Simulation summary

crystal  space group  method  remark  formation enthalpy [eV per atom]  expt.
ordered Cd0.25Zn0.75Se0.5Te0.5  R3m  LDA  doubtful: it includes the strain energy of another functional's geometry  -0.37  -
HfTi2Se6  P-31c  rev-vdW-DF2  -  -1.21  -
AlCo2Mo2  Immm  r2SCAN  -  0.12  -
F5Fr2Pt  P4/mmm  r2SCAN+rVV10  doubtful: it includes the strain energy of another functional's geometry  -2.31  -
Cd3Ga3O14SbSi2  P321  PBEsol  -  -1.93  -
Ru5Ta2  R-3m  r2SCAN+SOC  doubtful: it includes the strain energy of another functional's geometry  0.12  -
CdAlSbTe  R3m  LDA  -  -0.24  -
Hf2KLaO6  Fm-3m  MACE-MPA-0 (machine-learned potential)  -  -3.37  -
ZrTiV3Ir  R3m  PBEsol  -  -0.41  -
BiO6Sr2Ta  Fm-3m  HSE06  doubtful: it includes the strain energy of another functional's geometry  -2.50  -
Cl6CsTa  F-43m  SCAN  -  -1.81  Cl6CsTa (phase not stated): formation enthalpy = -1410 kJ/mol (single crystal, 298 K)
ordered Hf0.5Ti0.5WSi  Amm2  r2SCAN  -  -0.15  -